{"formula": "MoRuCoPtSi8", "sg": "P2/m", "xc": "DFT (PBEsol)", "remark": "doubtful: it includes the strain energy of another functional's geometry", "energy of mixing from Ru2CoPtSi8 and Mo2CoPtSi8 in the P2/m structure [meV/atom]": 24.65}